Calculated properties

- MgZn2WO6 [R3], neutral Zn vacancy (6-fold site), 40-atom cell: GGA-PBEsol mean outward shift of the defect site's first shell of neighbours 0.178 Å, largest shift of a host atom 0.732 Å